{"compound": "WS2", "space_group": "P63/mmc", "system": "+1.5% uniaxial strain along [1-100]", "method": "GFN1-xTB (tight binding)", "lowest optical phonon at the zone centre (negative if imaginary) [cm⁻¹]": 22.43}
{"compound": "β-silicon carbide", "system": "[001] axis strained uniaxially by -1.2%", "method": "GFN1-xTB (tight binding)", "lowest optical phonon at the zone centre (negative if imaginary) [cm⁻¹]": 690.5}